Simulation summary

LAK on r2SCAN geometries gives an O atom (bonded to 2 In, 1 Ga and 1 Zn; 2.73 Å from the defect) at an O vacancy holding one H (charge +1; as H on metal; the missing O was bonded to 1 In, 1 Ga and 2 Zn; nearest metals Zn at 1.7 Å, Zn at 1.9 Å, Ga at 2.2 Å, In at 2.5 Å and Zn at 3.1 Å) in a-InGaZnO₄ at a low density of 4.75 g/cm³ (remark: such values missed their lab check; a learned potential made the glass) a C_Q (e²qQ/h) of ¹⁷O of -2.82 MHz.
LAK on r2SCAN geometries predicts that an O atom (bonded to 4 In; 2.58 Å from the defect) at an O vacancy holding one H (charge -1; as H on metal; the missing O was bonded to 2 In and 1 Ga; nearest metals In at 2.0 Å, In at 2.0 Å, In at 3.4 Å, In at 3.4 Å and In at 3.5 Å) in amorphous In-Ga-O with In:Ga = 3:1 (remark: such values missed their lab check; a learned potential made the glass; metals trap two of the electrons, and in HSE06 such forms are almost never as stable as charge +1) has a C_Q (e²qQ/h) of ¹⁷O of -1.76 MHz.